adsorbate-free Cu(100), surface Cu atom (bonded to 8 Cu, and to N of the adsorbate; 0.1 Å above the adsorbate-free surface's top heavy atom; one of 4 alike) beside adsorbed atomic N, adsorption density 0.99 nm⁻² by r2SCAN ΔSCF on r2SCAN+rVV10 geometries -> Cu 2p3/2 core-level binding energy (CLBE, Fermi-level reference, aligned to one measured peak) 932.57 eV, Cu 2p3/2 core-level shift with respect to the substrate line -0.24 eV, Cu 2p3/2 CLS in the initial-state approximation, relative to the substrate peak -0.11 eV, Cu 2p3/2 XPS shift due to final-state effects, measured from the substrate's own peak -0.13 eV